Computed values

zinc-blende SiGe (F-43m), vacancy of Ge next to interstitial F, an ordered alloy, net spin 0 μB at charge +1 and 1 μB at charge 0; HSE06 + one-dimensional multiphonon theory (remark: the same atoms are lower as another defect; one charge is never the lowest (negative U); such values missed their lab check badly, and real capture can be far faster); direct NMP hole capture cross section, 300 K, charge state 0: 2.3e-14 cm²; direct NMP hole capture cross section, 150 K, charge state 0: 4.2e-14 cm²; direct NMP hole capture cross section, 450 K, charge state 0: 1.5e-14 cm²; direct multiphonon rate coefficient for hole capture at room temperature into the defect with initial charge q = 0: 3.9e-07 cm³/s; apparent activation energy Eσ for hole capture at charge 0, from the cross-section near 300 K: -0.02 eV
gas-phase dissociation BMe2(PH3)⁺ → BMe2⁺ + PH3; ωB97M-V//ωB97X-D3(BJ) (remark: not checked against measurements); dissociation energy at 0 K: 1.27 eV
Ruddlesden-Popper phase Ba2HfO4, (001) film at +2% biaxial strain, space group P42/ncm; DFT-PBEsol (remark: not checked against measurements; functionals give different space groups); min. optical phonon freq. at Γ (28 atoms/cell, no NAC): 40 cm⁻¹; maximum optical phonon frequency at Γ (28-atom cell, LO–TO splitting neglected): 734 cm⁻¹
gas-phase dissociative electron attachment e⁻ + Ga(MeCp)Me2 → GaMe2 + MeCp⁻; r2SCAN-D4//ωB97X-D3(BJ) (remark: not checked against measurements); thermochemical onset at 0 K: 1.25 eV
CO adsorbed on Co(0001), 0.85 nm² cell; RPBE//rev-vdW-DF2 (remark: not checked against measurements); mean adsorption energy (per adsorbate, negative for favorable adsorption) at a surface density of 14.1 nm⁻²: -0.74 eV
an interstitial O2 molecule in amorphous In-Zn oxide (In:Zn = 1:5), at a site beside a void where it rests at charge 0 as a triplet O2 molecule, with O bonded to Zn at 2.35 Å, Zn at 2.46 Å, and O bonded to Zn at 2.43 Å, Fermi level at the conduction band minimum, against O2 gas; HISS (remark: a learned potential made the glass; not checked against measurements, and a related check on crystals missed; without dispersion; one site in one model); E_f (q = 0): 1.97 eV; E_f (q = -1): 0.74 eV; E_f (q = -2): -0.43 eV
1-dimethylamino-2-propanol adsorbed on hydroxylated α-Al2O3(0001), with 15.3 bridging OH per nm², coverage 0.73 per nm², intact; r2SCAN+rVV10 (remark: not checked against measurements); adsorption energy, negative when adsorption is favourable: -1.04 eV
InGaZnO4 in a low-density amorphous state at 5.24 g/cm³, Zn atom (bonded to 4 O at 1.94 to 2.04 Å), defect-free, quenched sample 2; DFT-r2SCAN (remark: such values missed their lab check; a learned potential made the glass; the sign means little, as η is near 1); ⁶⁷Zn C_Q: -13.3 MHz; quadrupolar asymmetry parameter ηQ: 0.93
gas-phase reaction BMe3(NHMe2) → BMe3 + HNMe2; a collision-limit estimate on ωB97M(2)//PBE0-D3(BJ) (remark: not checked against measurements; at the collision or kT/h limit); log10 of the upper limit to the high-pressure-limit rate constant (s⁻¹) at 400 °C: 13.1
Mg-doped m-ZrO2 (P21/c), 3.12 cat% Mg, with 1.56% compensating O vacancies, clamped to the polar phase's (111) plane at 0% biaxial strain, in its own lowest orientation, one quasi-random Zr31MgO63 cell; DFT-r2SCAN (remark: not checked against measurements; the monoclinic phase is strongly distorted); film energy relative to the polar orthorhombic phase (Pca2_1) film: 25.5 meV per formula unit
amorphous Ga-Zn-O with Ga:Zn = 1:5, O atom (neighbours Zn at 1.94 Å (which has 4 O), Ga at 1.94 Å (5 O), Zn at 1.95 Å (3 O), Zn at 2.04 Å (5 O); 4.56 Å from the defect) at an O vacancy holding one H (charge 0; as H on metal; the missing O was bonded to 1 Ga and 2 Zn; nearest metals Ga at 1.6 Å, Zn at 2.1 Å, Zn at 2.9 Å, Zn at 3.1 Å and Zn at 3.5 Å); LAK on r2SCAN geometries (remark: not checked against measurements; a learned potential made the glass; this form is never the stable one in HSE06); Fermi contact coupling A_iso of ¹⁷O: -26.8 MHz; smallest-magnitude principal component of the oxygen-17 hyperfine interaction: -18.7 MHz; intermediate-magnitude principal value of the ¹⁷O hyperfine tensor: -18.8 MHz; principal value of A(¹⁷O) with the largest magnitude: -43.0 MHz
two-atom system of uncharged Cs and Hf in free space, lowest electronic state found, spin-unrestricted; scalar-relativistic MP2 (remark: unlike r2SCAN's); net number of unpaired electrons at 1.3 Å: 1; net number of unpaired electrons at 1.4 Å: 3
the gas-phase dissociative electron attachment e⁻ + ZrOF2 → ZrOF + F⁻; ωB97M-V//ωB97X-D3(BJ) (remark: not checked against measurements); thermochemical onset at 0 K: 3.23 eV
tetragonal CaRu2P2 (I4/mmm), r2SCAN structure; r2SCAN+SOC + Boltzmann transport with a constant relaxation time (remark: the same calculation in r2SCAN missed its lab check on Hall coefficients for a constant mean free path); ordinary low-field Hall coefficient RH for B ∥ a at 295 K (negative for electrons): 3.36 ×10⁻¹⁰ m³/C; low-field ordinary RH (295 K, H ∥ c): -1.55 ×10⁻¹⁰ m³/C; directionally averaged low-field Hall coefficient R0 at T = 295 K: 1.72 ×10⁻¹⁰ m³/C
HfCp(NMe2)3 adsorbed on bare Cu2O(111), coverage 0.81 per nm², intact; ωB97M-V//r2SCAN+rVV10 (remark: not checked against measurements; partly dissociated, with a bond stretched by over 18%; distant slab atoms move, so it may depend on the cell's size; the surface is metastable, as it has a lower form); adsorption energy, negative when adsorption is favourable: -3.65 eV
gas-phase dissociative ionization e⁻ + AsEt2 → AsEt⁺ + C2H5 + 2 e⁻; B2GP-PLYP-D3(BJ)//ωB97X-D3(BJ) (remark: not checked against measurements); thermochemical onset at 0 K: 10.78 eV
the gas-phase reaction SiCl3(NHtBu) → SiCl3(NH2) + Me2C=CH2; r2SCAN-D4//PBE0-D3(BJ) (remark: not checked against measurements); enthalpy of activation at 298 K (one step): 240.8 kJ/mol
individual Pt adatom on monolayer graphene; transition-state theory on PBEsol with r2SCAN+rVV10's prefactor (remark: the same calculation in r2SCAN+rVV10 missed its lab check on barriers); hopping rate per path in the easiest direction at 25 °C: 4.2e+09 s⁻¹; hopping rate per path in the easiest direction at 100 °C: 1.4e+10 s⁻¹; hopping rate per path in the easiest direction at 250 °C: 6e+10 s⁻¹
Si(111) covered by 1 ML H (one per top Si atom), etch step (*Si)3SiBr + Br(g) → (*Si)2SiBr2 + *Si• (Br• breaking the Si-Si back bond), 1.15 nm² cell; r2SCAN+rVV10 (remark: its electronic state is in doubt; without the halogen atom's spin-orbit coupling); ΔE_ZPE for the reaction, from isolated reactants to product: 0.01 eV
layer of (001)-oriented m-HfO2 with an amorphous SiO2 underlayer, O atom (bonded to 1 Si at 1.71 Å and 2 Hf at 2.08 to 2.12 Å; 2.0 Å from the defect's centre; 0.1 Å into the monoclinic HfO2 from the interface) at an O vacancy (charge -1; spin moment 1 μB; 0.2 Å into the monoclinic HfO2 from the interface) in a stack; PBEsol ΔSCF on HSE06 geometries (remark: atoms' shifts narrowly missed their lab check; one small model of the interface); O 1s chemical shift due to initial-state effects, relative to the same atom in the defect-free system: -0.31 eV; final-state contribution to the O 1s core-level shift relative to the same atom without the defect: -0.40 eV
bare W(110), Cl atom (bonded to H, and to W of the surface) of intact adsorbed HCl, coverage 0.88 per nm²; r2SCAN+rVV10 (remark: at best metastable, as a reacted form is lower); length of the Cl–H bond: 1.29 angstrom; Cl–W(surf) bond length: 2.67 angstrom; height above the topmost non-hydrogen atom of the adsorbate-free surface: 2.7 angstrom
the reaction CH3N* → CH3* + N* on Al/Ni-terminated NiAl(110); rev-vdW-DF2 (remark: not checked against measurements); reaction energy E_rxn, non-interacting separate adsorbates: 0.66 eV
Al2O3 on the cation-terminated In0.5Ga0.5As(001) surface, In atom (bonded to 3 As at 2.68 to 2.75 Å and 1 In at 3.07 Å; 2.1 Å from the defect's centre; 6.8 Å into the In0.5Ga0.5As from the interface) at an As vacancy (charge +1; 7.9 Å into the In0.5Ga0.5As from the interface) in a stack; HSE06 ΔSCF (remark: atoms' shifts narrowly missed their lab check; one small model of the interface; the alloy is an ordered stand-in); shift in the indium 3d core-electron binding energy from its mean inside the pristine In0.5Ga0.5As: 0.21 eV
monoclinic ZrO2 (P21/c), As on Zr's site, charge -2, spin 1/2, about C1 symmetry, nucleus: O with 3 Zr at 2.05 to 2.16 Å, 2.42 Å from the atom with the most spin; r2SCAN on HSE06 geometries (remark: this charge is never the stable one; the sign means little, as η is near 1); CQ(¹⁷O): 0.59 MHz
pristine (10-10) facet of hexagonal wurtzite ZnO, etch step HF(g) → F (on 1 Zn) + H (on 1 O) (HF splitting its H-F bond, starting over Zn and O), 1.34 nm² cell; r2SCAN+rVV10 (remark: not checked against measurements); ΔE (separated reactants → product): -1.55 eV
4H-SiC (P63mc), F_i-O_i complex, 4H polytype, charge 0, spin 1/2, about Cs symmetry, nucleus: Si with 1 O at 1.76 Å and 4 C at 1.83 to 2.22 Å, 2.22 Å from the atom with the most spin; DD-PBE0 on HSE06 geometries (remark: this charge is never the stable one); Voronoi spin population of the atom: 0.024 electrons
Ru at a Σ3(110) twist GB in bcc Mo, one solute atom per 0.84 nm²; RPBE (remark: the same calculation in r2SCAN missed its lab check); solute binding energy at the most stable site relative to a substitutional site in bulk Mo, negative if bound: -0.39 eV
ferroelectric orthorhombic HfO2, Si_i migration, path: the lowest for long-range travel along one line, charge 0; DFT-r2SCAN (remark: not checked against measurements); Em: 1.41 eV
non-symmetric 96° GB on (1 1 -3)_1/(-1 2 0)_2 in TiSi2 (Strukturbericht C54), with a the shortest axis and c the longest; RPBE (remark: not checked against measurements; a lower structure may exist); grain boundary energy per unit area: 1.36 J/m2
amorphous SiO2 with 4.1 OH/nm², reaction [C4H10O3P]* + Mo(cht)(CO)3 → [C4H10O3P]Mo(cht)(CO)2* + CO (Mo(cht)(CO)3 = tricarbonyl(cycloheptatriene)molybdenum) at a full inhibitor layer of butylphosphonic acid (bound by BuPO3H2 + OH* → PC4H10O3* + H2O; 3.4 per nm²), 1.45 nm² cell, gas at 10 Pa; transition-state theory on HSE06-D3(BJ)//r2SCAN+rVV10 (remark: not checked against measurements; a spectator ligand has slipped on or left its metal; an unconfirmed saddle; one patch of a glass that a learned potential made; the slab has a lower form; with estimated vibrations); activation energy for reaction out of the adsorbed state from the Arrhenius equation at 250 °C: 1.72 eV; log10 of the first-order rate constant for reaction of the adsorbed species, in s⁻¹, at 250 °C: -4.0; log10(k_rev/s⁻¹) at 250 °C: 8.5; log10 of the reaction probability at 250 °C: -17.4
Si in place of Ti in a stack of (010) monoclinic HfO2 between (001) TiN electrodes, in the electrode's outer plane at interface 1, at a site bonded to 5 N + 1 O, 9.4×10¹³ per cm²; DFT-PBEsol (remark: one site in one model); qB(Si), the net Bader charge: 2.98 e
Ga-substituted rutile TiO2 with interstitial lithium (8-f.u. supercell, 2 Ga_Ti, 2 Li_i), lowest arrangement found, stress-free, space group C2, the ideal rutile cell's axes a ≤ b, single domain at 0 K and fixed strain; r2SCAN+rVV10 with PBEsol's Born charges and ε∞ (remark: this method missed its lab check; functionals give different forms of the rutile cell; undoped rutile TiO2 comes out much too soft); smallest principal value of the zero-frequency dielectric tensor: 13.1; median eigenvalue of the static permittivity tensor εs: 37.4; largest principal component of the total (electronic + ionic) static dielectric tensor: 51.2